First-principles data

Calculations on a tetragonal P₂S₈Zn₃(111) slab in P4̄n2 with HSE06, as a correction to r2SCAN+rVV10 yield an ionisation energy by HSE06 of 6.67 eV and an electron affinity by HSE06 at the most stable face of 3.27 eV.

Calculations on monoclinic LuO₉Ta₃ in P2₁/m with HSEsol yield a calculated band gap of 4.09 eV.

With r2SCAN+U, we obtain for monoclinic FeIn₃O₁₀Ti₂ in P2₁ an energy of formation of -2.40 eV per atom.

With r2SCAN, we obtain for a tetragonal AuZr₂(107) slab in I4/mmm a work function of 3.81 eV.

With r2SCAN+U+rVV10, we obtain for orthorhombic MnMoO₆Te in P2₁2₁2 a volume of 13.3 Å³ per atom.

With r2SCAN+rVV10, we obtain for an orthorhombic Ta₆TiW₅(001) slab in Immm a surface energy of 3.21 J/m².

With r2SCAN, we obtain for cubic LaO₆Tl₃ in Ia3̄ a volume of 15.9 Å³ per atom.

With r2SCAN, we obtain for monoclinic Ir₂OSc₆ in P2₁/c a density of 6.65 g/cm³, an energy above competing phases of 35 meV/atom, a cohesive energy of 5.88 eV/atom and a states at Fermi level of 0.72 per eV per atom.

Calculations on La3BiO6 in R-3 with r2SCAN yield an elongation of the equilibrium shape of 1, a flatness of the equilibrium shape of 1.138, a mean surface energy of the equilibrium shape of 0.73 J/m², a formation energy of a 5 nm particle of -2.948 eV per atom and a sphericity of the equilibrium shape of 0.94.

Calculations on monoclinic Bi₃InS₆ in P2₁/m with r2SCAN yield a volume of 26.8 Å³ per atom.

Calculations on trigonal Cd₇Nd₂ in P3̄m1 with r2SCAN (remark: 4f levels left out) yield a calculated band gap of 0.00 eV.

With HSE06, we obtain for monoclinic AuCuIn₂Se₂Te₂ in C2 a calculated least direct gap of 0.32 eV and a calculated band gap with spin-orbit coupling of 0.17 eV.

With r2SCANh, we obtain for tetragonal As₁₆Be₈Sn₇Zr in I4̄ a volume of 22.2 Å³ per atom.

Calculations on the (102) surface of Ta2Cu in I4/mmm with r2SCAN yield a surface energy of 2.50 J/m².

With r2SCAN+rVV10, we obtain for tetragonal AsCa₂O₁₂W₂Y in I4₁/a a bulk modulus of 117 GPa.

Calculations on Ni4Cu5 in I4/mmm with r2SCAN yield a calculated band gap of 0.00 eV.

With HSE06+D3, we obtain for orthorhombic AgAlCd₂Se₄ in Pmn2₁ an energy of formation of -0.70 eV per atom.

With r2SCAN+rVV10, we obtain for hexagonal yttrium monotelluride in P6₃/mmc an energy of formation of -1.56 eV per atom.

As measured, B6P (R-3m) has a formation enthalpy of -129.7 kJ/mol (298 K, from white phosphorus; uncertainty up to 25 kcal/mol; assumed Debye temperature used, vapour equilibrium). Calculations on rhombohedral boron subphosphide in R3̄m with r2SCAN+rVV10 yield an energy of formation of -0.33 eV per atom.

Calculations on orthorhombic CaLa₃O₄Se₃ in Amm2 with r2SCAN yield an energy of formation of -2.89 eV per atom.

Calculations on a hexagonal AgSb₃Zr₅(101̄0) slab in P6₃/mcm with RPBE yield an adsorption energy of H by RPBE of -1.03 eV.

As measured, CePd2Al (Pnma) has a band gap of 0 eV (YPd2Si type, a metal, no gap). Calculations on CePd2Al in Pnma with r2SCAN yield a calculated band gap of 0.00 eV.

With r2SCAN, we obtain for an orthorhombic Si₆TcTi₂(201) slab in C222 a surface energy of 1.79 J/m².

Calculations on monoclinic CoLi₂₄Nb₇O₃₂ in Cm with r2SCAN yield a largest atomic moment of 2.38 μB, a magnetisation of 0.00 T and a lead of parallel spins over the best other order of -1 meV per magnetic atom.